compound & symmetry & system & method & result & experiment \\
\hline
CaAuAs & #187 & +3% strain applied along the [1-100] axis & PBEsol & lowest optical phonon at the zone centre (negative if imaginary) 26.65 cm⁻¹ & - \\
MgHgZnSe3 & P3m1 & -3% biaxial strain in the (11-20) plane & Hartree-Fock & lowest optical phonon at the zone centre (negative if imaginary) 35.85 cm⁻¹ & - \\
hexagonal Ga2S3 & P61 & +2% biaxial strain in the (11-20) plane & PBEsol & lowest optical phonon at the zone centre (negative if imaginary) 40.99 cm⁻¹; mean electronic relative permittivity 6.187; long-wavelength refractive index (mean over directions) 2.487 & unstrained Ga2S3 (γ, F-43m): electronic permittivity = 5.8 (298 K, infrared reflectivity) \\
MgHg2Zn2S5 & #44 & - & r²SCAN & lowest optical phonon at the zone centre (negative if imaginary) 12.51 cm⁻¹ & - \\